PET-OMAD-S (machine-learned potential) run on CdPb4Te5 (I4/mmm, tetragonal), biaxially strained by -2% in the (001) plane finished: energy relative to the unstrained cell = 9.943 meV/atom, mean in-plane stress, positive in tension = -2.599 GPa
PBE0 run on foordite (Nb2O6Sn), biaxially strained by +1.5% in the (001) plane finished: theoretical smallest direct gap = 3.412 eV
DFT-PBEsol run on InAlO3 (R3c), -1% biaxial strain in the (0001) plane finished: lowest optical phonon at the zone centre (negative if imaginary) = 147.3 cm⁻¹, mean electronic relative permittivity = 4.213, long-wavelength refractive index (mean over directions) = 2.053, birefringence (extraordinary less ordinary index) = -0.060
rev-vdW-DF2 run on 1T-HfSe2 (P-3m1), +3% uniaxial strain along [0001], other dimensions held finished: theoretical band gap = 0.3 eV; vs measured: HfSe2 (P-3m1): band gap = 1.13 eV (n-type)
DFT (r2SCAN) run on C3Ge7Si6 (R3m, rhombohedral) finished: lattice constant a = 3.648 Å, lattice constant c = 72.74 Å, density = 4.237 g/cm³, mean distance to the nearest neighbour = 2.175 Å, shortest distance from C to its first shell of neighbours = 1.987 Å, longest distance from C to its first shell of neighbours = 2.189 Å
MACE-MPA-0 (machine-learned potential) run on ordered Sr0.8Ba0.2O (I4/m, tetragonal) finished: formation energy = -2.8 eV per atom
HSE06+BSE run on PbFCl-type ClGdO, uniaxial [001] strain of -1.5% (remark: doubtful) finished: binding energy of the lowest direct exciton = 0.875 eV, energy of the lowest bright exciton = 5.289 eV, refractive index at 589 nm with excitons = 2.029
DFT (r2SCAN) run on Pt3Pu (P4/mmm, tetragonal) (remark: not the ground state) finished: formation energy = -0.9 eV per atom; vs measured: Pt3Pu (Pm-3m): formation enthalpy = -219 kJ/mol, or -0.568 eV/atom (298 K, Knudsen effusion mass spectrometry)
OFR2 run on Co2NiSi4Ti (Pm, monoclinic) finished: density of states within about 0.2 eV of the Fermi level = 0.468 states/eV per atom
hybrid DFT (HSE06) run on Ga2N3P3Sb4 (P3m1, trigonal) (remark: doubtful: it includes the strain energy of another functional's geometry) finished: formation energy = 0.4 eV per atom
hybrid DFT (HSE06) run on Mo2S5Ta2Te3 (P3m1, trigonal) finished: largest spin moment on one atom = 0.445 μB
DFT (LDA) run on Ag2Cs2MgS4Zn (C222, orthorhombic) finished: volume = 24 Å³ per atom
DFT-PBEsol run on CdKMg3P3 (Pmm2, orthorhombic) finished: static dielectric constant = 19
TM run on BPdPt (Cm, monoclinic) finished: density of states within about 0.4 eV of the Fermi level = 0.271 states/eV per atom
SCAN+rVV10 run on Bi3O9Ru2Sc (C2/m, monoclinic), under 20 GPa finished: density of states within about 0.4 eV of the Fermi level = 0.264 states/eV per atom, spin polarisation near the Fermi level = -68.22 %, largest spin moment on one atom = 0.853 μB
hybrid DFT (HSE06) run on AgErTe2 (P-421m, tetragonal), under 1 GPa finished: magnetic moment = 0.8 μB per atom
PBEsol+DMFT run on GaGeMn (P4/nmm, tetragonal), +2% biaxial strain in (001), no Poisson relaxation finished: largest lasting moment of a d shell in the paramagnet = 1.971 μB, largest instantaneous moment of a d shell = 2.622 μB
DFT-PBEsol run on AgCdCsTe2 (I-4m2, tetragonal) finished: hole mass (harmonic mean over directions) = 0.353 m_e, shear modulus (Hill average) = 5.18 GPa, Young's modulus (Hill average) = 14.49 GPa, elastic constant C11 = 53.75 GPa, elastic constant C12 = 9.51 GPa
DFT-PBEsol run on N-Nb2O5 finished: lattice constant a = 28.67 Å, lattice constant b = 3.798 Å, lattice constant c = 17.65 Å, density = 4.490 g/cm³, mean distance to the nearest neighbour = 1.860 Å, β of the conventional cell = 125.1 °; vs measured: Nb2O5 (monoclinic): density = 4.6 g/cm³
BEEF-vdW run on LaMg5 (F-43m, cubic) finished: formation energy = 0.0 eV per atom
MACE-MPA-0 (machine-learned potential) run on CuNi4Rh5 (P4/mmm, tetragonal) (remark: without LO-TO splitting) finished: highest zone-center phonon = 224 cm⁻¹
OFR2 run on In3Pd4Sn3 (Pm, monoclinic) finished: theoretical band gap = 0.0 eV
v2-sregTM run on Ag2BaGe3 (P6/mmm, hexagonal) finished: theoretical band gap = 0.0 eV
hybrid DFT (HSE06) run on Co3FeNi3 (I4mm, tetragonal) finished: theoretical band gap = 0.0 eV